First-principles data

Q: What does GGA-PBE give for CuNi (112̄0) [P6̄m2] (8.6 Å thin film) (remark: doubtful)?
A: The net spin moment is 0.2 μB/atom.

Q: What does PBE+D3(BJ) give for CuI₆Ni₂ [C2/m] (remark: not the ground state)?
A: The net spin moment is 0.4 μB/atom.

Task: estimate the GGA-PBE result for FeO₆Pb₂Ta [Fm3̄m] (remark: not the ground state).
Answer: net spin moment 0.5 μB/atom

Task: estimate the GGA-PBEsol result for a (001)-oriented slab of Co (roughly 14 Å in thickness, outermost Co sites occupied by Rh).
Answer: net spin moment 1.3 μB/atom